According to DFT-r2SCAN, La3MnSi2 in Pnma has an average partial charge on lanthanum by Bader partitioning of 1.23 e, an average partial charge on manganese by Bader partitioning of -0.15 e and an average partial charge on silicon by Bader partitioning of -1.77 e.
According to DFT-r2SCAN, Ti4GaSi7 in I-4m2 has an average partial charge on titanium by Bader partitioning of 1.26 e, an average partial charge on gallium by Bader partitioning of -0.18 e and an average partial charge on silicon by Bader partitioning of -0.69 e.
According to r2SCAN+rVV10, SrIn2P2 in P63/mmc has an average partial charge on strontium by Bader partitioning of 1.43 e, an average partial charge on indium by Bader partitioning of 0.65 e and an average partial charge on phosphorus by Bader partitioning of -1.36 e.
At the DFT-r2SCAN level, Zr3Zn5 in Cmmm shows an average partial charge on zirconium by Bader partitioning of 1.21 e and an average partial charge on zinc by Bader partitioning of -0.73 e.
At the DFT-r2SCAN level, V3Se4 in C2/m shows an average partial charge on vanadium by Bader partitioning of 1.33 e and an average partial charge on selenium by Bader partitioning of -1.00 e.
At the DFT-r2SCAN level, Mg9GaSn2 in P4/mmm shows an average partial charge on magnesium by Bader partitioning of 1.19 e, an average partial charge on gallium by Bader partitioning of -3.77 e and an average partial charge on tin by Bader partitioning of -3.49 e.
At the DFT-r2SCAN level, VCr2Pd9 in P4/mmm shows an average partial charge on vanadium by Bader partitioning of 1.29 e, an average partial charge on chromium by Bader partitioning of 1.01 e and an average partial charge on palladium by Bader partitioning of -0.37 e.
According to r2SCAN+U, BaMo2(PO4)3 in R-3c has an average partial charge on barium by Bader partitioning of 1.72 e, an average partial charge on molybdenum by Bader partitioning of 2.33 e, an average partial charge on phosphorus by Bader partitioning of 3.90 e and an average partial charge on oxygen by Bader partitioning of -1.51 e.